DFT results

Al24 Lu1 N32 Sc7 in Cmm2 was studied in r2SCANh, where its heat of formation equals -1.6 eV atom⁻¹. The Li_Mg defect in ordered Mg₀.₇₅Hg₀.₂₅Te in P4̄3m was studied in the study of a defect (r2SCAN+rVV10, along one configuration coordinate), where its defect luminescence FWHM at room temperature equals 0.38 eV and its Huang–Rhys parameter S of the defect center equals 20.9. As1 Bi1 Co1 O5 in P1̄ was studied in r2SCAN+U, where its volume per atom equals 13 A^3/atom. Mg3 Ni1 Y1 in Cmcm was studied in r2SCAN+rVV10, where its volume per atom equals 22 A^3/atom. Sc6Cd5Al in Cmmm was studied in DFT-r2SCAN, where its D_calc equals 5.55 g/cm³, its decomposition energy (negative if stable) equals 4 meV/atom, its cohesive energy Ec equals 3.10 eV atom⁻¹ and its DOS at the Fermi level equals 0.83 per eV per atom. Within r2SCAN+rVV10, Ag1 Bi2 Cl1 S3 in P2₁/m is found to have a net spin moment of 0.0 Bohr magnetons per atom. Within DFT-r2SCAN, Au1 Mo24 Si7 in Im3̄ is found to have a heat of formation of -0.3 eV atom⁻¹. K1 O4 Sr1 V1 in Pnma was studied in G₀W₀@r2SCAN (with r2SCAN's spin-orbit coupling added), where its calculated minimum direct band gap (G0W0+SOC) equals 6.63 eV and its calculated offset of the smallest direct gap above the band gap in G0W0 with SOC equals 0.00 eV. Se1 Te2 Y3 in C2/m was studied in DFT-PBEsol, where its heat of formation equals -1.5 eV atom⁻¹. N3 V1 Zn2 in Cmc2₁ was studied in DFT-HSE06, where its volume per atom equals 12 A^3/atom. Within DFT-r2SCAN, ordered HgTe₀.₂Se₀.₈ in I4̄m2 is found to have a volume per atom of 31 A^3/atom. Within DFT-HSE06, Cd1 Cu1 Ga1 S3 in Cm is found to have a calculated minimum vertical gap between the valence and conduction bands of 1.42 eV and a calculated Eg^SOC of 1.42 eV. Cs1 Li1 Se1 in P4/nmm was studied in TDDFT on the F centre (PBE0, in an embedded cluster), where its mean F-center absorption energy (TDDFT) equals 2.18 eV, its TD-DFT energy of the lowest component of the F-centre absorption band equals 2.06 eV and its F-band splitting from TDDFT equals 0.17 eV. Within DFT-r2SCAN, the Znᵢ defect in Ir1 O4 Ti1 in Cmmm (remark: with the framework broken) is found to have a binding energy (BE) of one additional Zn atom of -0.26 eV. Within DFT-r2SCAN, SrSmAlO4 in Cmcm (remark: 4f levels left out) is found to have a calculated band gap Eg of 3.6 eV. Within DFT-r2SCAN, the Co3 Si1 (303̄1) surface in P6₃/mmc is found to have a work function φ of 4.6 eV.